First-principles data

formula & space group & case & functional & remark & result \\
\hline
TiSi & Pnma & dissolved Y, rich limits set by the pure elements or spontaneous vacancies, ignoring other compounds & RPBE on r²SCAN geometries & the same calculation in r2SCAN missed its lab check & equilibrium activation energy of diffusion by Ti vacancies, from its most stable site (Ti-rich) 6.12 eV; equilibrium activation energy of diffusion by Ti vacancies, from its most stable site (Si-rich) 4.64 eV \\
TiB$_2$ & P6/mmm, hexagonal & dissolved Zr, chemical potentials bounded by the elemental phases or spontaneous vacancy formation, competing compounds not considered & RPBE on r²SCAN geometries & the same calculation in r2SCAN missed its lab check; may not be converged with the cell's size; this route is in doubt & equilibrium activation energy of diffusion by Ti vacancies, from its most stable site (Ti-rich) 11.04 eV; equilibrium activation energy of diffusion by Ti vacancies, from its most stable site (B-rich) 7.93 eV \\
TiSi$_2$ & Cmcm, orthorhombic & dissolved Ru, chemical potentials bounded by the elemental phases or spontaneous vacancy formation, competing compounds not considered & PBEsol on r²SCAN geometries & the same calculation in r2SCAN missed its lab check; this route is in doubt & equilibrium activation energy of diffusion by Ti vacancies, from its most stable site (Ti-rich) 10.14 eV; equilibrium activation energy of diffusion by Ti vacancies, from its most stable site (Si-rich) 5.29 eV \\